Computed values

Within r2SCAN molecular dynamics, the recoil ejection of HfF from the surface of m-HfO2(001), bare and reconstructed, then with O replaced by 2 F at 0.9 per nm² (23.85 eV recoil along the outward surface normal applied to HfF as a unit, bridging ligands included, 6 Hf-O and 1 F-Hf surface bonds, Hf 1.42 Å beneath the topmost atom, 1.06 nm² supercell, T = 0 K, single MD trajectory, fragment taken as the kicked atoms with any ligands carried along, less any that detached) is found to have a kinetic energy associated with the fragment's normal velocity at 10.56 fs of 21.41 eV, a kinetic energy associated with the fragment's normal velocity at 22.54 fs of 17.74 eV, a kinetic energy associated with the fragment's normal velocity at 35.19 fs of 15.06 eV, a kinetic energy associated with the fragment's normal velocity at 48.82 fs of 12.71 eV, a kinetic energy associated with the fragment's normal velocity at 64.29 fs of 10.09 eV and a kinetic energy associated with the fragment's normal velocity at 80.13 fs of 8.02 eV.
The recoil ejection of Al from the surface of fluorinated α-phase Al2O3(0001), 15.3 bridging fluorine atoms per square nanometre (kick along the outward normal to the Al atom, which has 6 Al-O bonds to the surface and lies 2.89 Å below the highest atom, 1.37 nm² cell at 0 K, one trajectory after a recoil of 16.96 eV, the departing fragment being the kicked atoms with any ligands that hung on them, less any that have broken away) was studied in r2SCAN molecular dynamics, where its kinetic energy associated with the fragment's normal velocity at 4.99 fs equals 14.99 eV, its kinetic energy associated with the fragment's normal velocity at 10.42 fs equals 12.61 eV, its kinetic energy associated with the fragment's normal velocity at 15.25 fs equals 11.37 eV, its kinetic energy associated with the fragment's normal velocity at 21.46 fs equals 9.37 eV, its kinetic energy associated with the fragment's normal velocity at 28.59 fs equals 6.03 eV and its kinetic energy associated with the fragment's normal velocity at 36.37 fs equals 3.13 eV.